{"formula": "dimer-reconstructed Si(100)-(2×1) surface with each dimer atom capped by one F", "case": "etch step (*Si)GeF3 + *Si-F → *Si + *Si + GeF4(g) (GeF4 leaving, with a neighbour's F; once the site has reacted with 2 F2; Ge in place of the reacting Si atom), 1.18 nm² slab cell", "xc": "rev-vdW-DF2//r2SCAN+rVV10", "remark": "r2SCAN+rVV10 missed its lab check on barriers", "E_a [eV]": 2.24, "E_a,rev (from the adsorbed products) [eV]": 0.46, "overall activation energy with desorption included, taken as the largest climb from any state to a later one [eV]": 2.24}
{"formula": "hydroxylated α-cristobalite SiO2(101) (4.9 OH/nm², single silanols)", "case": "etch step (*O)3Si(OCH3) + H2O(g) → (*O)3Si(OH) + CH3OH(g) (H2O replacing OCH3), A_cell = 1.63 nm²", "xc": "HSE06-D3(BJ)//r2SCAN+rVV10", "remark": "r2SCAN+rVV10 missed its lab check on barriers", "activation energy E_a with respect to the adsorbed reactant state [eV]": 1.64, "energy of the transition state with respect to the infinitely separated reactants [eV]": 0.95, "reverse barrier height measured from the adsorbed product state [eV]": 1.49}
{"formula": "a-HfO2 slab with 6.7 surface OH per nm²", "case": "reaction OH* + toluidine → C7H8N* + H2O (toluidine = p-toluidine), in-plane cell area 1.19 nm²", "xc": "optB88-vdW//r2SCAN+rVV10", "remark": "r2SCAN+rVV10 missed its lab check on barriers; one patch of a glass that a learned potential made", "reaction barrier from the adsorbed state [eV]": 1.13, "energy of the transition state with respect to the separated reactants [eV]": -0.45}
{"formula": "Si0.5Ge0.5(100)-(2×1) with one F per dimer atom", "case": "etch step (*Ge)2GeF2 + HF(g) → (*Ge)GeF3 + *GeH (HF breaking the Ge-Ge back bond; once the site has reacted with 1 F2), 1.22 nm² slab cell", "xc": "ωB97M-V//r2SCAN+rVV10 with a CCSD(T) cluster correction", "remark": "r2SCAN+rVV10 missed its lab check on barriers; one random arrangement of the alloy", "energy barrier from the adsorbed state [eV]": 2.23, "E_TS − E_separated reactants [eV]": 1.72, "backward reaction barrier [eV]": 1.72}